DFT results

## a-In–Ga–Zn–O with cation ratio In:Ga:Zn = 4:2:3, O atom (bonded to 1 In and 3 Zn; 2.89 Å from the defect) at an O vacancy (charge 0; the missing O was bonded to 3 In and 1 Zn; nearest metals In at 1.8 Å, Zn at 1.8 Å, In at 2.5 Å, In at 3.1 Å and Zn at 3.6 Å)
r2SCAN results
remark: not checked against measurements; a learned potential made the glass; with the core hole its sign may differ
O 1s BE shift (initial state only) vs. mean O BE of the defect-free film: 0.49 eV
initial-state chemical shift of the O 1s XPS binding energy from the same atom's defect-free value: 0.17 eV

## a-In–Ga–Zn–O with cation ratio In:Ga:Zn = 3:1:2, O atom (bonded to 2 In, 1 Ga and 1 Zn; to 1 In, 1 Ga and 1 Zn without the defect; 2.64 Å from the defect) at interstitial H (charge -1; as H on metal; nearest metals Ga at 1.6 Å, In at 2.2 Å, Zn at 3.2 Å, Zn at 3.3 Å and Zn at 3.3 Å)
r2SCAN results
remark: not checked against measurements; a learned potential made the glass; usually not the lowest form at this charge; without the cell's charged background, about 0.2 eV higher per unit of positive charge; with the core hole its sign may differ
O 1s BE shift (initial state only) vs. mean O BE of the defect-free film: 0.16 eV
initial-state chemical shift of the O 1s XPS binding energy from the same atom's defect-free value: 0.14 eV

## InGaZnO4 with an amorphous structure, O atom (bonded to 1 Ga and 2 Zn; 3.19 Å from the defect) at an O vacancy holding one H (charge +1; as H on metal; the missing O was bonded to 1 In, 1 Ga and 1 Zn; nearest metals Ga at 2.0 Å, Zn at 2.0 Å, In at 2.5 Å, Zn at 3.2 Å and In at 3.4 Å)
r2SCAN results
remark: not checked against measurements; a learned potential made the glass; without the cell's charged background, about 0.2 eV higher per unit of positive charge; with the core hole its sign may differ
O 1s BE shift (initial state only) vs. mean O BE of the defect-free film: -0.60 eV
initial-state chemical shift of the O 1s XPS binding energy from the same atom's defect-free value: -0.39 eV

## non-crystalline In-Ga oxide of metal composition In:Ga = 1:2, O atom (bonded to 2 In and 1 Ga; 3.16 Å from the defect) at an O vacancy (charge +2; the missing O was bonded to 1 In and 2 Ga; nearest metals In at 1.9 Å, Ga at 2.0 Å, Ga at 2.1 Å, In at 3.3 Å and In at 3.4 Å)
r2SCAN results
remark: not checked against measurements; a learned potential made the glass; includes a lasting rearrangement of the glass; without the cell's charged background, about 0.2 eV higher per unit of positive charge; with the core hole its sign may differ
O 1s BE shift (initial state only) vs. mean O BE of the defect-free film: -0.12 eV
initial-state chemical shift of the O 1s XPS binding energy from the same atom's defect-free value: 0.25 eV

## a-In–Ga–Zn–O with cation ratio In:Ga:Zn = 1:3:2, O atom (bonded to 1 In and 2 Ga; to 2 Ga and 1 Zn without the defect; 2.91 Å from the defect) at an O vacancy holding one H (charge +1; as H on metal; the missing O was bonded to 2 Ga and 1 Zn; nearest metals Ga at 2.0 Å, Ga at 2.0 Å, Zn at 2.9 Å, Ga at 3.2 Å and Ga at 3.3 Å)
r2SCAN results
remark: not checked against measurements; a learned potential made the glass; without the cell's charged background, about 0.2 eV higher per unit of positive charge; with the core hole its sign may differ
O 1s BE shift (initial state only) vs. mean O BE of the defect-free film: 0.02 eV
initial-state chemical shift of the O 1s XPS binding energy from the same atom's defect-free value: 0.18 eV

## a-In–Ga–Zn–O with cation ratio In:Ga:Zn = 1:2:1, O atom (bonded to 1 In and 2 Ga; 3.34 Å from the defect) at an O vacancy holding one H (charge +1; as H on metal; the missing O was bonded to 3 Ga; nearest metals Ga at 1.7 Å, Ga at 2.7 Å, Zn at 3.2 Å, Ga at 3.3 Å and Zn at 3.5 Å)
r2SCAN results
remark: not checked against measurements; a learned potential made the glass; without the cell's charged background, about 0.2 eV higher per unit of positive charge; with the core hole its sign may differ
O 1s BE shift (initial state only) vs. mean O BE of the defect-free film: 0.21 eV
initial-state chemical shift of the O 1s XPS binding energy from the same atom's defect-free value: 0.19 eV

## non-crystalline Ga-Zn oxide of metal composition Ga:Zn = 1:5, O atom (bonded to 4 Zn; 2.64 Å from the defect) at an O vacancy holding one H (charge +1; as H on metal; the missing O was bonded to 4 Zn; nearest metals Zn at 1.7 Å, Zn at 2.1 Å, Zn at 2.8 Å, Zn at 3.2 Å and Zn at 3.6 Å)
r2SCAN results
remark: not checked against measurements; a learned potential made the glass; includes a lasting rearrangement of the glass; without the cell's charged background, about 0.2 eV higher per unit of positive charge; with the core hole its sign may differ
O 1s BE shift (initial state only) vs. mean O BE of the defect-free film: 0.32 eV
initial-state chemical shift of the O 1s XPS binding energy from the same atom's defect-free value: 0.13 eV

## a-In–Ga–Zn–O with cation ratio In:Ga:Zn = 2:1:1, O atom (bonded to 1 In and 2 Ga; 2.82 Å from the defect) at an O vacancy holding two H (charge 0; as two H on metals; the missing O was bonded to 3 In and 1 Zn; nearest metals In at 2.0 Å, In at 2.2 Å, In at 2.3 Å, Zn at 3.1 Å and Ga at 3.6 Å)
r2SCAN results
remark: not checked against measurements; a learned potential made the glass; with the core hole its sign may differ
O 1s BE shift (initial state only) vs. mean O BE of the defect-free film: 0.12 eV
initial-state chemical shift of the O 1s XPS binding energy from the same atom's defect-free value: 0.22 eV

## a-In–Ga–Zn–O with cation ratio In:Ga:Zn = 1:3:6, O atom (bonded to 2 In, 1 Ga and 1 Zn; 3.51 Å from the defect) at an O vacancy (charge +2; the missing O was bonded to 1 Ga and 3 Zn; nearest metals Zn at 2.1 Å, Zn at 2.4 Å, Ga at 2.5 Å, Ga at 2.9 Å and Zn at 3.2 Å)
r2SCAN results
remark: not checked against measurements; a learned potential made the glass; the structure isn't a minimum in HSE06; includes a lasting rearrangement of the glass; without the cell's charged background, about 0.2 eV higher per unit of positive charge; with the core hole its sign may differ
O 1s BE shift (initial state only) vs. mean O BE of the defect-free film: -0.09 eV
initial-state chemical shift of the O 1s XPS binding energy from the same atom's defect-free value: -0.08 eV

## non-crystalline In-Ga oxide of metal composition In:Ga = 1:1, O atom (bonded to 3 In and 1 Ga; 2.70 Å from the defect) at an O vacancy (charge 0; the missing O was bonded to 3 In and 1 Ga; nearest metals Ga at 1.7 Å, In at 2.0 Å, In at 2.5 Å, In at 2.7 Å and In at 3.2 Å)
r2SCAN results
remark: not checked against measurements; a learned potential made the glass; it may ionize in a larger cell; with the core hole its sign may differ
O 1s BE shift (initial state only) vs. mean O BE of the defect-free film: 0.14 eV
initial-state chemical shift of the O 1s XPS binding energy from the same atom's defect-free value: 0.09 eV

## a-In–Ga–Zn–O with cation ratio In:Ga:Zn = 3:1:1, O atom (bonded to 4 In; 3.39 Å from the defect) at an O vacancy (charge +2; the missing O was bonded to 2 In and 1 Zn; nearest metals In at 2.6 Å, In at 2.6 Å, Zn at 2.9 Å, Ga at 3.1 Å and In at 3.5 Å)
r2SCAN results
remark: not checked against measurements; a learned potential made the glass; includes a lasting rearrangement of the glass; without the cell's charged background, about 0.2 eV higher per unit of positive charge; with the core hole its sign may differ
O 1s BE shift (initial state only) vs. mean O BE of the defect-free film: 0.05 eV
initial-state chemical shift of the O 1s XPS binding energy from the same atom's defect-free value: -0.10 eV

## amorphous In-Ga-Zn oxide (In:Ga:Zn = 2:2:1), O atom (bonded to 2 In and 1 Zn; 3.38 Å from the defect) at interstitial H (charge -1; as H on metal; nearest metals Ga at 1.6 Å, In at 2.5 Å, Zn at 3.3 Å, Zn at 3.3 Å and In at 3.3 Å)
r2SCAN results
remark: not checked against measurements; a learned potential made the glass; usually not the lowest form at this charge; without the cell's charged background, about 0.2 eV higher per unit of positive charge; with the core hole its sign may differ
O 1s BE shift (initial state only) vs. mean O BE of the defect-free film: -0.59 eV
initial-state chemical shift of the O 1s XPS binding energy from the same atom's defect-free value: 0.07 eV

## amorphous In-Ga-Zn oxide (In:Ga:Zn = 1:1:4), O atom (neighbours Ga at 1.82 Å (which has 4 O), Zn at 1.92 Å (4 O), In at 2.15 Å (4 O); 2.68 Å from the defect) at an O vacancy (charge +2; the missing O was bonded to 2 Ga and 1 Zn; nearest metals Zn at 2.6 Å, Ga at 3.0 Å, Zn at 3.1 Å, Ga at 3.1 Å and In at 3.1 Å)
r2SCAN results
remark: not checked against measurements; a learned potential made the glass; includes a lasting rearrangement of the glass; without the cell's charged background, about 0.2 eV higher per unit of positive charge; with the core hole its sign may differ
O 1s BE shift (initial state only) vs. mean O BE of the defect-free film: 0.15 eV
initial-state chemical shift of the O 1s XPS binding energy from the same atom's defect-free value: -0.33 eV

## a-In–Ga–Zn–O with cation ratio In:Ga:Zn = 5:1:6, O atom (bonded to 1 In, 1 Ga and 2 Zn; 2.72 Å from the defect) at an O vacancy holding one H (charge -1; as H on metal; the missing O was bonded to 2 In and 2 Zn; nearest metals Zn at 2.0 Å, Zn at 2.1 Å, In at 2.1 Å, In at 2.3 Å and In at 3.7 Å)
r2SCAN results
remark: not checked against measurements; a learned potential made the glass; metals trap two of the electrons, and in HSE06 such forms are almost never as stable as charge +1; includes a lasting rearrangement of the glass; without the cell's charged background, about 0.2 eV higher per unit of positive charge; with the core hole its sign may differ
O 1s BE shift (initial state only) vs. mean O BE of the defect-free film: 0.52 eV
initial-state chemical shift of the O 1s XPS binding energy from the same atom's defect-free value: -0.03 eV

## a-In–Ga–Zn–O with cation ratio In:Ga:Zn = 1:1:2, O atom (bonded to 1 In, 1 Ga and 1 Zn; to 2 In, 1 Ga and 1 Zn without the defect; 2.43 Å from the defect) at an O vacancy holding one H (charge -1; as H on metal; the missing O was bonded to 1 In, 1 Ga and 2 Zn; nearest metals In at 1.7 Å, In at 2.1 Å, Zn at 2.2 Å, Ga at 2.7 Å and Zn at 3.2 Å)
r2SCAN results
remark: not checked against measurements; a learned potential made the glass; metals trap two of the electrons, and in HSE06 such forms are almost never as stable as charge +1; includes a lasting rearrangement of the glass; without the cell's charged background, about 0.2 eV higher per unit of positive charge; with the core hole its sign may differ
O 1s BE shift (initial state only) vs. mean O BE of the defect-free film: -0.15 eV
initial-state chemical shift of the O 1s XPS binding energy from the same atom's defect-free value: 0.44 eV

## non-crystalline In-Zn oxide of metal composition In:Zn = 1:1, O atom (bonded to 4 In; 3.59 Å from the defect) at interstitial H (charge -1; as H on metal; nearest metals Zn at 1.7 Å, In at 1.8 Å, Zn at 2.7 Å, Zn at 2.8 Å and Zn at 2.8 Å)
r2SCAN results
remark: not checked against measurements; a learned potential made the glass; usually not the lowest form at this charge; without the cell's charged background, about 0.2 eV higher per unit of positive charge; with the core hole its sign may differ
O 1s BE shift (initial state only) vs. mean O BE of the defect-free film: 0.73 eV
initial-state chemical shift of the O 1s XPS binding energy from the same atom's defect-free value: 0.00 eV